DFT results

- (101)-oriented alpha-cristobalite SiO2 with 4.9 Q3 Si-OH surface sites per nm², band of the bend of OH bonded to Si (mixed with the Si-O stretch of OH bonded to Si; the higher in wavenumber of 2 such; one mode per cell) at the reacting site after the step La-O-H* + HfCl4 → La-O-HfCl3* + HCl (earlier: LaCp3 binds at O-H and loses Cp as CpH, then H2O replaces the grafted group's Cp with OH, releasing CpH (twice)), computational cell 1.6 nm² in area: r2SCAN+rVV10 (remark: the product may have lower forms) contribution of the assigned motion to the band 64 %